Simulation summary

r²SCAN gives NdCdGa [P-62m, No. 189] a modulus of rigidity (G) of 45.5 GPa, an E of 112 GPa, a transverse contraction ratio of 0.23, a mass per unit volume of 7.65 g/cm³, a bulk modulus of elasticity of 68.4 GPa and a universal anisotropy index A^U of 0.24.
r²SCAN gives Mg₆RhPt₅ [Cmmm, No. 65] a volume per atom of 15.3 Å^3/atom.